ZnCdO2 [P-4m2] by WC -> formation energy -1.28 eV per atom
cubic perovskite LaGaO3 by MACE-MPA-0 (machine-learned potential) -> formation energy -2.78 eV per atom
ordered TiZrSi0.5Ge0.5 [C2/m, No. 12], 2 + 2 superlattice by r²SCAN -> formation energy -0.69 eV per atom
lead mercury telluride (PbHgTe2), ultrathin sheet by MACE-MPA-0+D3(BJ) (machine-learned potential) -> formation energy 0.08 eV per atom